Simulation summary

Calculations on AlTb3 [Pm-3m] with linear response in r2SCAN yield an EPC constant λ calculated with r2SCAN of 0.82.
With linear response in r2SCAN, we obtain for C2Mo3 [C2/m] an EPC constant λ calculated with r2SCAN of 1.35.
Calculations on NdSb2 [Cmce] with linear response in r2SCAN yield an EPC constant λ calculated with r2SCAN of 0.34.
With linear response in r2SCAN, we obtain for B2CV2 [R-3m] an EPC constant λ calculated with r2SCAN of 0.99.
With linear response in r2SCAN, we obtain for La4Sb3 [I4/mmm] an EPC constant λ calculated with r2SCAN of 1.02.
Calculations on Hg2Yb [P6/mmm] with linear response in r2SCAN yield an EPC constant λ calculated with r2SCAN of 0.30.
Calculations on O12Po4Rb3 [Im-3m] with linear response in r2SCAN yield an EPC constant λ calculated with r2SCAN of 0.73.
Calculations on Cu7Ge2 [P-62m] with linear response in r2SCAN yield an EPC constant λ calculated with r2SCAN of 0.30.
With linear response in r2SCAN, we obtain for Th5Sn3B [P63/mcm] an EPC constant λ calculated with r2SCAN of 0.57.
With linear response in r2SCAN, we obtain for Ge3LaOs [I4mm] an EPC constant λ calculated with r2SCAN of 0.39.
Calculations on S4Sc3 [Cmmm] with linear response in r2SCAN yield an EPC constant λ calculated with r2SCAN of 0.23.
Calculations on La6S8Y [Fm-3m] with linear response in r2SCAN yield an EPC constant λ calculated with r2SCAN of 0.27.